Relaxed structures from a DFT study of one impact of a neutral 25 eV Ar atom on bare amorphous InGaZnO4; incident along the normal, on a line that passes 0.86 Å from O 2.0 Å below the top and 1.02 Å from Zn 2.0 Å below the top

They can include metastable forms, forms that only their symmetry keeps from distorting, and reference structures, such as a clean host or a free molecule. Many lattices were held, and may come from another functional. Learned potentials proposed many of the starting structures, and made any amorphous part.

A slab after an impact (24 Ga, 12 H, 24 In, 102 O and 24 Zn atoms), relaxed in r2SCAN with the first 40 atoms held:
186
Lattice="-10.5111 10.7511 0 -11.1469 -10.7511 0 0 0 25.4" pbc="T T F"
H -11.991 -3.848 2
H -15.499 1.301 2.038
H -4.67 1.301 2.038
H -11.673 6.903 2
H -9.315 -2.311 2.737
O -14.952 1.677 2.732
O -4.123 1.677 2.732
H -8.998 8.44 2.737
O -11.886 -3.925 2.95
O -13.108 -1.143 3.05
O -2.279 -1.143 3.05
O -11.568 6.826 2.95
H -15.204 -5.466 3.134
H -14.886 5.285 3.134
O -19.463 -2.1 3.381
O -8.634 -2.1 3.381
H -18.679 -0.605 3.561
H -7.85 -0.605 3.561
Zn -7.43 -3.63 3.902
Zn -7.112 7.121 3.902
O -15.553 -5.804 3.963
O -8.546 -5.073 4.016
Zn -15.572 3.032 4.03
Zn -4.743 3.032 4.03
O -15.235 4.947 3.963
O -8.228 5.678 4.016
Zn -10.381 -4.617 4.088
Ga -12.483 -2.461 4.071
In -13.96 0.346 4.124
In -3.131 0.346 4.124
Zn -10.063 6.134 4.088
Ga -12.165 8.29 4.071
O -18.088 -0.099 4.162
O -7.259 -0.099 4.162
O -16.59 -3.034 4.442
O -5.761 -3.034 4.442
H -12.424 -5.707 5.396
O -11.475 -5.479 5.447
H -12.106 5.044 5.396
O -11.157 5.272 5.447
O -10.579 7.917 5.009
O -10.883 -2.833 5.053
Ga -17.127 -1.413 5.146
O -6.362 2.699 5.077
O -9.381 -7.518 5.224
Ga -6.291 -1.417 5.173
O -17.148 2.709 5.198
O -9.123 3.195 5.244
Zn -9.449 -1.604 5.259
In -19.02 1.422 5.346
O -14.403 2.039 5.28
O -3.624 2.04 5.274
O -15.582 -0.488 5.407
O -4.768 -0.466 5.45
In -8.213 1.404 5.358
Zn -9.157 9.132 5.439
O -13.558 -3.138 5.482
O -13.24 7.683 5.535
In -7.749 -6.242 5.614
In -15.271 -4.427 5.637
In -7.468 4.465 5.567
O -20.729 0.258 5.66
In -14.927 6.339 5.663
O -12.763 -0.379 5.817
O -1.916 -0.224 5.806
O -9.864 0.176 5.826
O -18.404 -2.172 6.273
O -7.696 -2.081 6.257
Ga -11.747 -9.925 6.554
O -12.102 -8.127 6.641
O -6.145 -5.263 6.628
In -16.021 1.36 6.599
In -5.219 1.402 6.625
O -5.835 5.4 6.62
Zn -13.958 -7.72 6.654
O -13.93 -5.759 6.676
Ga -11.467 0.623 6.657
O -11.784 2.446 6.716
O -13.602 4.99 6.66
Zn -13.626 3.021 6.764
In -10.492 -6.839 6.87
In -11.727 -3.652 6.862
In -14.282 -1.451 6.863
In -3.357 -1.358 6.929
In -10.289 3.877 6.862
In -11.351 7.227 6.878
O -17.986 0.731 7.048
O -7.2 1.043 7.14
O -8.933 -5.483 7.247
O -8.677 5.214 7.186
Zn -6.863 -3.602 7.352
Zn -17.544 -3.687 7.468
O -15.611 -3.132 7.531
O -4.814 -2.952 7.516
O -9.76 8.551 7.458
O -10.526 -2.252 7.876
Zn -8.696 -1.712 8.043
O -15.262 2.758 7.974
O -4.363 2.838 7.977
Zn -19.088 -1.768 8.054
O -15.154 0.002 8.058
O -4.23 0.138 8.069
O -11.535 -5.28 8.207
O -11.293 5.675 8.241
O -12.319 8.744 8.209
O -9.596 -8.3 8.255
O -13.108 -2.506 8.28
Zn -5.251 4.495 8.339
Ga -13.221 -5.91 8.394
Zn -16.15 4.437 8.359
O -11.71 0.339 8.508
O -0.679 0.599 8.453
O -9.359 2.685 8.516
Ga -13.042 5.12 8.457
Ga -18.792 1.231 8.647
Ga -10.539 9.648 8.687
Ga -7.967 1.38 8.81
O -7.894 -3.365 8.929
O -7.569 7.24 9.022
Ga -11.691 -1.466 9.077
O -19.653 -0.353 9.183
In -8.579 5.309 9.235
O -14.687 5.546 9.245
Ga -4.575 -3.416 9.311
Ga -14.756 -3.317 9.267
O -8.561 -0.292 9.274
O -12.682 3.529 9.315
O -14.713 -5.262 9.399
In -9.008 -5.278 9.376
O -13.072 -7.427 9.536
In -11.091 2.087 9.638
In -11.162 -8.461 9.685
O -7.086 -6.237 9.662
In -15.375 1.147 9.705
In -4.37 1.328 9.709
O -6.636 4.592 9.678
O -17.455 1.567 9.874
O -6.48 1.729 9.898
Zn -2.204 -1.27 10.067
O -16.238 -2.503 10.317
O -10.252 -6.736 10.528
O -5.686 -2.474 10.499
O -13.619 7.751 10.478
O -10.811 9.34 10.506
Zn -7.61 -2.444 10.593
O -13.671 -2.876 10.74
Zn -18.062 -2.651 10.656
Ga -14.14 -6.548 10.844
O -9.932 -4.212 10.896
O -11.342 -1.081 10.872
O -15.285 2.902 10.898
Ga -17.18 3.194 10.88
Ga -6.252 3.284 10.94
O -3.618 -0.255 10.967
Ga -13.536 3.424 11.01
O -9.671 4.909 10.957
Zn -9.341 -0.176 11.085
O -9.59 1.676 11.088
O -4.364 3.029 11.061
Zn -20.175 -0.351 11.155
O -14.672 -0.115 11.285
O -12.463 1.938 11.312
O -10.323 -9.396 11.403
Zn -12.782 0.085 11.386
Ga -15.063 -1.873 11.639
Ga -4.368 -1.824 11.632
O -19.476 -2.055 11.716
Zn -10.046 7.948 11.685
O -13.1 -5.54 11.903
O -8.644 -1.691 11.942
O -12.948 4.971 11.89
Ga -11.024 -5.332 11.986
Zn -10.303 -2.615 11.979
Ga -13.227 6.832 12.105
In -9.434 -7.731 12.334
In -9.006 3.197 12.348
Ga -11.052 5.126 12.276
Ga -13.346 -3.729 12.439
O -17.957 3.04 12.47
O -7.043 3.35 12.525
O -11.379 6.949 12.491
O -11.591 -3.657 12.904
O -3.848 -2.842 13.04
O -14.736 -2.791 13.173
O -10.59 -6.464 13.327
O -10.445 3.986 13.5
